Simulation summary

crystal & space group & system & theory & remark & result \\
\hline
AuCu2S4Si (100) & I-42m & 10.7-Å-thick slab & MACE-MPA-0 (machine-learned potential) & - & surface energy 0.34 J/m2 \\
Cl3IPdRb2 (110) & Amm2 & 10.3-Å-thick slab & r2SCAN+rVV10 & - & ionization potential 5.25 eV \\
CsN9Sr & C2/c & neutral argon at an interstitial site (Ar_i), vs. pure elements, 44 atoms/cell & DFT (PBEsol) & - & formation energy 1.23 eV \\
ordered Cs0.75Na0.25Te & Immm & - & DFT (PBEsol) & - & volume 47.2 Å³/atom \\
MnN2W & P6_3/mmc & chromium dopant on a tungsten site (CrW), 1 out of 8 & DFT (r2SCAN) & - & density of states within about 0.4 eV of the Fermi level 0.422 states/eV per atom; spin polarisation near the Fermi level -8.38 %; largest spin moment on one atom 2.997 μB \\
In4LaPd & P2_1/m & cadmium dopant on an indium site (CdIn) (6-fold site), 1 out of 16 & DFT (r2SCAN) & - & substitution energy 0.13 eV \\
ordered Ca2AsBr0.25Cl0.25I0.5 & P2/m & - & DFT (r2SCAN) & - & volume 29.3 Å³/atom \\
Li2MnO6Te & C2 & - & mBEEF & - & largest spin moment on one atom 2.797 μB \\
BiCuF2S & Cmcm & - & HSEsol & - & calculated smallest direct gap 3.291 eV; hole mass (harmonic mean over directions) 0.711 m_e \\
Ni9Sb2Zn & P4/mmm & gallium dopant on a zinc site (GaZn), 1 out of 4 & DFT (PBEsol) & - & density of states within about 0.4 eV of the Fermi level 0.802 states/eV per atom; net spin moment of the cell 0.000 μB; largest spin moment on one atom 0.000 μB \\
F7SrTa (010) & P2_1/m & 3.6-Å-thick slab & MS-PBEl & - & ionization potential 8.74 eV \\
La6IrTe2 & P31m & neutral Te vacancy, 27-atom cell, from the pure elements & DFT (PBEsol) & - & formation energy 4.34 eV \\
Na2MnTeO6 & R3 & N substituting for O (3-fold site), 1 in 24 & DFT (r2SCAN) & doubtful & lattice constant a 5.118 Å; lattice constant c 15.89 Å; mean distance from the doped site to its 2 nearest neighbours 1.936 Å; change in volume per atom 0.479 % \\
Ba9In4N & P-1 & neutral barium vacancy (VBa) (3-fold site), cell size N_atoms = 28 & hybrid DFT (HSE06) & - & density of states within about 0.4 eV of the Fermi level 0.888 states/eV per atom \\
Cd3S4Te2Zn3 & P3m1 & chlorine dopant on a tellurium site (ClTe) (site 2 of 2), 1 out of 8 & DFT (r2SCAN) & - & substitution energy 0.38 eV \\
Hf6InN & R-3 & arsenic dopant on a nitrogen site (AsN), 1 out of 4 & hybrid DFT (HSE06) & - & density of states within about 0.4 eV of the Fermi level 0.594 states/eV per atom \\